We ran PBE0-D3(BJ) on gaseous CrBr3 and found that its quartet → BS doublet spin-state energy ΔE is 85.7 kJ mol⁻¹.
When gaseous Nb(NtBu)Cl3 is calculated with PBE0-D3(BJ), the total dipole moment is 2.98 D, the HOMO level is -8.13 eV, the calculated ε_LUMO − ε_HOMO is 5.65 eV, the zero point energy is 342.8 kJ mol⁻¹, the standard molar entropy at 298 K is 472 J/(mol K) and the harmonic wavenumber of the strongest infrared band is 1312 cm^-1.
When dissociative electron ionisation of an isolated HCOCl molecule into ClCO⁺, atomic hydrogen and 2 outgoing electrons is calculated with ωB97M-V//ωB97X-D3(BJ) (remark: not checked against measurements), the thermochemical reaction threshold ΔE(0 K) is 12.16 eV.
We ran transition-state theory on HSE06-D3(BJ)//r²SCAN+rVV10 with a ωB97M-V cluster correction on the etch step (*N)2(*NH)TiF + H2O(g) → (*N)2TiF(OH)···*NH2 (H2O adding across the Ti-N back bond (to *NH); Ti in place of the reacting Si atom) on (0001) face of beta-Si₃N₄ carrying 6.0 NH₂ and 6.0 NH groups per square nanometer (periodic slab with a lateral area of 1.50 nm²) (remark: r2SCAN+rVV10 missed its lab check on barriers) and found that its log₁₀ of the barrier-crossing rate (s⁻¹ per free site) from the gas phase at 25 °C and 1 Torr is -3.3, its log₁₀ of the barrier-crossing rate (s⁻¹ per free site) from the gas phase at 250 °C and 1 Torr is -1.2, its log₁₀ of the barrier-crossing rate (s⁻¹ per free site) from the gas phase at 600 °C and 1 Torr is 0.0, its log base 10 of the per-second reaction rate constant of the adsorbed species at 25 °C is -0.8, its log base 10 of the per-second reaction rate constant of the adsorbed species at 250 °C is 4.4 and its log base 10 of the per-second reaction rate constant of the adsorbed species at 600 °C is 7.1.
When Ga/Ta co-doped tetragonal HfO₂ (P42/nmc) with 12.5% Ga and 12.5% Ta on the cation sites (fully relaxed, single Hf₂₄Ga₄Ta₄O₆₄ SQS) is calculated with HSE06 (remark: not checked against measurements; the tetragonal cell is distorted, and is tetragonal only on average; the cell is held, and may deform if free), the ε∞ (mean) is 4.39.
We ran r²SCAN on an O atom (neighbours Zn at 1.83 Å (which has 3 O), Zn at 1.92 Å (4 O), In at 2.10 Å (4 O); 3.96 Å from the defect) at an O vacancy holding one H (charge -1; as H on metal; the missing O was bonded to 3 In and 1 Zn; nearest metals Zn at 1.9 Å, In at 2.2 Å, In at 2.6 Å, In at 3.1 Å and Zn at 3.7 Å) in amorphous phase of In-Ga-Zn-O with 1:1:2 cation stoichiometry (remark: not checked against measurements; a learned potential made the glass; metals trap two of the electrons, and in HSE06 such forms are almost never as stable as charge +1; includes a lasting rearrangement of the glass; without the cell's charged background, about 0.2 eV higher per unit of positive charge; with the core hole its sign may differ) and found that its initial-state ΔBE(O 1s) vs. the O mean in the defect-free film is -0.79 eV and its O 1s binding energy shift in the initial-state approximation, relative to the same atom without the defect is -1.19 eV.
When self-trapped holes (a peroxide at charge +2) in amorphous In-Zn oxide (In:Zn = 5:1) (on atoms within a few Å of an O site at the top of the valence band, originally bonded to Zn at 1.90 Å, In at 2.09 Å, In at 2.22 Å, Fermi level at the conduction band minimum, against the perfect film) is calculated with HSE06 (remark: a learned potential made the glass; not checked against measurements, and a related check on crystals missed; a single hole may be bound too weakly; one site in one model), the E_f (q = +1) is 1.36 eV.
When the gas-phase dissociation Al(vinyl) → Al + C2H3 is calculated with B2GP-PLYP-D3(BJ)//ωB97X-D3(BJ) (remark: not checked against measurements), the D_0 is 3.41 eV.
We ran ωB97M-V//ωB97X-D3(BJ) on gaseous Ga(SH)3 (name: tris(sulfanyl)gallium) and found that its S 3p character of the excess-electron orbital in the relaxed anion is 38 %, its Ga 4s character of the excess-electron orbital in the relaxed anion is 29 %, its Ga 4p character of the excess-electron orbital in the relaxed anion is 25 %, its contribution from outside the free atoms' occupied shells to the extra electron's orbital in the optimised anion is 9 % and its RMS radius of the excess-electron orbital in the relaxed anion is 2.3 angstrom.
When an O atom (bonded to 3 Zn; 1.78 Å from the defect) at interstitial H (charge -1; as a hydroxyl; nearest metals Zn at 2.4 Å, Zn at 2.4 Å, Zn at 2.6 Å, Zn at 2.6 Å and Zn at 2.7 Å) in amorphous Ga-Zn-O with Ga:Zn = 1:5 is calculated with r²SCAN (remark: such values missed their lab check; a learned potential made the glass; metals trap two of the electrons, and in HSE06 such forms are almost never as stable as charge +1; includes a lasting rearrangement of the glass), the ¹⁷O NMR quadrupolar coupling parameter C_Q is 4.33 MHz and the asymmetry parameter η of the electric field gradient tensor is 0.35.
When hydrolytic Si–Si scission of Si(SiH₃)(SnH₃)(OH)-SiH₃, a cluster model for SiGeSn, in water (+3 explicit H2O, pure H2O, direct, no adduct) is calculated with PBE0-D3(BJ)/SMD//B3LYP-D4 (remark: this method missed its lab check; the change with temperature is unreliable), the common logarithm of the transition-state theory (TST) rate per bond per second in pure water at 80 °C is -5.7 and the common logarithm of the transition-state theory (TST) rate per bond per second in pure water at 160 °C is -3.9.
When dissociation of adsorbed SiHCH₃ into SiCH₃* and H* on Si-terminated CoSi₂(111) is calculated with RPBE//rev-vdW-DF2 (remark: not checked against measurements), the ΔE_rxn (species adsorbed separately) is -0.39 eV.
We ran HSE06-D3(BJ)//r²SCAN+rVV10 on the reaction O-H* + MoCl5 → O-MoCl4* + HCl at a full inhibitor layer of butylsilane (bound by SiH3(nBu) + H* → SiC4H11* + H2; 2.7 per nm²) on a-Al₂O₃ with a surface OH coverage of 7.2 per nm² (lateral cell area: 1.11 nm²) (remark: not checked against measurements; an unconfirmed saddle; one patch of a glass that a learned potential made; the slab has a lower form) and found that its saddle-point energy relative to the isolated reactants is 0.02 eV, its activation energy from the adsorbed state is 1.29 eV and its ETS(inhibited) − ETS(uninhibited), each at its best site is 1.47 eV.
When an ordered monolayer of the phosphonic acid C10H6F17O3P (R-PO(OH)2 → RPO3H* + ½ H2, R = 1H,1H,2H,2H-perfluorodecyl) on bare Mo(110) (2.38 molecules per nm², 1 per cell) is calculated with BEEF-vdW on rev-vdW-DF2 geometries (remark: not checked against measurements), the energy change per molecule on reaction of the gas with the uncoated surface (negative if energy is released) is -3.08 eV and the surface work function prior to functionalisation is 4.80 eV.
We ran r²SCAN on an O atom (bonded to 1 In, 1 Ga and 1 Zn at 1.82 to 2.07 Å) (the lower in coupling of 2 such) in low-density amorphous InGaZnO₄ (4.75 g/cm³) (defect-free, melt-quenched sample 6) (remark: such values missed their lab check; a learned potential made the glass) and found that its ¹⁷O NMR quadrupolar coupling parameter C_Q is 4.60 MHz and its asymmetry parameter η of the electric field gradient tensor is 0.46.
We ran r²SCAN on an O atom (bonded to 1 In and 2 Ga; 3.86 Å from the defect) at interstitial H (charge +1; as a hydroxyl; nearest metals In at 2.6 Å, In at 2.7 Å, Zn at 2.9 Å, In at 3.2 Å and In at 3.3 Å) in amorphous phase of In-Ga-Zn-O with 4:2:3 cation stoichiometry (remark: not checked against measurements; a learned potential made the glass; without the cell's charged background, about 0.2 eV higher per unit of positive charge; with the core hole its sign may differ) and found that its initial-state ΔBE(O 1s) vs. the O mean in the defect-free film is 0.85 eV and its O 1s binding energy shift in the initial-state approximation, relative to the same atom without the defect is 0.05 eV.
We ran RPBE//rev-vdW-DF2 on the reaction Ru(cymene)(chd)* → Ru(cyclo[C(C(CH3)2)CHCHC(CH3)CHCH])(chd)* + H* on Ru(0001) precovered with 5.7 NH per nm² (1.59 nm² cell, chd: 1,3-cyclohexadiene, cymene: p-cymene) (remark: the barrier may be too high, as the path starts above the reactants' lowest state; the reactant is unbound in this method, so this means little) and found that its activation energy (Ea) relative to the adsorbed reactant state is 2.47 eV.
When the I_As defect in ZB gallium(III) arsenide (charge state +2, free-carrier scattering neglected) is calculated with PBEsol (partly with r²SCAN force constants) + T-matrix and Boltzmann transport (remark: the same calculation in r2SCAN missed its lab check on dopants that give free carriers; the defect's scattering is probably a little low), the κ_lat(300 K) at a defect concentration of 1×10¹⁷ cm⁻³ is 35.9 W m-1 K-1, the lattice thermal conductivity at 300 K for a defect concentration of 1 × 10¹⁸ cm⁻³ is 35.4 W m-1 K-1, the phonon thermal conductivity at 300 K and a defect density of 1 × 10¹⁹ cm⁻³ is 31.8 W m-1 K-1, the lattice contribution to the thermal conductivity at 300 K with 1 × 10²⁰ defects per cm³ is 20.1 W m-1 K-1 and the lattice thermal conductivity κL (300 K, 1e21 defects/cm³) is 8.47 W m-1 K-1.
We ran PBE0-D3(BJ)/SMD//B3LYP-D4 with 12 explicit outer waters on the aqueous equilibrium [Ti(OH)4(H2O)2] + C2H2O4 ⇌ [Ti(C2O4)(OH)2(H2O)2] + 2 H2O (ligand, in any protonation state: oxalate) (remark: not checked against measurements, and ωB97M-V/SMD's mean absolute error on binding constants is 1.8 log units) and found that its log K at 25 °C is 13.7.
We ran optB88-vdW//r²SCAN+rVV10 on the reaction Ru(tmm)(CO)3 → C7H5O3Ru* + H* (by C-H scission; Ru(tmm)(CO)3 = tricarbonyl(trimethylenemethane)ruthenium) at a full inhibitor layer of ethanol (bound by EtOH → C2H5O* + ½ H2; 6.7 per nm²) on clean (110) facet of W (lateral cell area: 1.48 nm²) (remark: not checked against measurements; the inhibitors move aside, over an unknown barrier) and found that its ΔEr for forming the adsorbed products from the non-interacting reactants is 1.65 eV.
When O_i in a-In-Zn-O (In:Zn = 1:3) (at a site where it rests at charge 0 as a peroxide ion, with O bonded to Zn at 1.98 Å, In at 2.13 Å, and O bonded to Zn at 1.95 Å, Zn at 2.16 Å, Zn at 2.19 Å, Fermi level at the conduction band minimum, against ½O2) is calculated with HISS (remark: a learned potential made the glass; not checked against measurements, and a related check on crystals missed; one site in one model), the E_f (q = 0) is 0.87 eV and the E_f (q = -2) is -1.41 eV.
When the reaction Sb (second layer) + Ge (top layer) → Sb (top layer) + Ge (second layer) (direct exchange between the top two layers; the two bonded atoms swap places directly, with no adatom or vacancy to help) on clean Ge(001)-(2×1) (2.56 nm² slab cell) is calculated with transition-state theory on HSE06-D3(BJ)//r²SCAN+rVV10 (remark: not checked against measurements; a bare dimer is flat rather than buckled in some state; its electronic state is in doubt; the reference surface relaxed to a lower form), the common logarithm of the reaction rate constant over the barrier (s⁻¹) at T = 300 °C is 0.2, the common logarithm of the reaction rate constant over the barrier (s⁻¹) at T = 400 °C is 2.2 and the common logarithm of the reaction rate constant over the barrier (s⁻¹) at T = 500 °C is 3.6.
We ran ωB97M-V/C-PCM//B3LYP-D4 on the HF₂⁻-induced splitting of the Si–N bond of the water-solvated silicon nitride cluster Si(NHSiH₃)F₂-NHSiH₃ (3 additional explicit water molecules, 1 M etchant, associative mechanism) (remark: this method missed its lab check) and found that its Gibbs free energy of the reactant complex relative to the separated reactants at 25 °C is 27.7 kJ mol⁻¹, its first transition-state free energy referenced to the reactants at infinite separation (silicon–fluorine bond formation, 25 °C) is 35.7 kJ mol⁻¹, its relative Gibbs energy of intermediate 1 (adduct, 25 °C, separated reactants = 0) is -0.1 kJ mol⁻¹, its ΔG(TS2, 2 H transfers) vs. separated reactants at 25 °C is 24.8 kJ mol⁻¹, its relative free energy at 25 °C of the adduct formed as the second intermediate, with the sum of the isolated reactants set to zero is 12.0 kJ mol⁻¹ and its ΔG‡ for Si-F bond formation via TS3 measured from the separated reactants at 25 °C is 30.1 kJ mol⁻¹.
When c-Ge (Fd-3m) at a substitutional Sn doping level of 8.1×10²⁰ cm⁻³ (atomic fraction 1.85%) (neutral dopants arranged periodically, fixed undoped r2SCAN cell, without spin-orbit interaction, Ec evaluated at L) is calculated with TASK on r²SCAN geometries (remark: not checked against measurements), the CBM-referenced Gamma-valley energy of the dopant-free host is -0.077 eV, the Δ(EΓ − Ec) of the Γ conduction valley on doping is -0.011 eV, the Ec(0.81 ΓX) − E_CBM in the undoped host is 0.439 eV and the doping-induced change in the Δ-valley energy (k = 0.81 ΓX) relative to the conduction band edge is -0.026 eV.